C15H15ClCuN3 (Cmc2_1)
functional: r2SCAN+rVV10
electron occupation of the 2p subshell per carbon atom: 2.5
VBM-referenced center of mass of the occupied C 2p partial DOS: -5.69 eV
electron occupation of the 3p subshell per chlorine atom: 5.7
VBM-referenced center of mass of the occupied Cl 3p partial DOS: -2.44 eV

Nb4Ta4Tc (I4/mmm)
functional: r²SCAN
Fermi-level DOS projected onto Ta 5d orbitals (per eV per Ta atom): 0.84
Fermi-level DOS projected onto Nb 4d orbitals (per eV per Nb atom): 1.11
Fermi-level DOS projected onto Tc 4d orbitals (per eV per Tc atom): 0.52

TlCoIrCl6 (C2)
functional: r2SCAN+U+rVV10
electron occupation of the 6s subshell per thallium atom: 2.0
VBM-referenced center of mass of the occupied Tl 6s partial DOS: -3.78 eV
electron occupation of the 6p subshell per thallium atom: 0.7
electron occupation of the 3d subshell per cobalt atom: 7.2
VBM-referenced center of mass of the occupied Co 3d partial DOS: -3.85 eV
electron occupation of the 5d subshell per iridium atom: 7.4

Cl6KOsTl (C2)
functional: r2SCAN+rVV10 shifted to the HSE06 gap
long-wavelength index of refraction: 1.99
ion-clamped dielectric constant: 3.97
refractive index at 589 nm: 2.05
long-wavelength birefringence: 0.068
birefringence at 589 nm: 0.313
direct absorption onset at α = 1 μm⁻¹: 1.58 eV